Calculated properties

## Ga4GeSb2Se (I-42m)
DFT-r2SCAN results
bulk modulus B: 55 GPa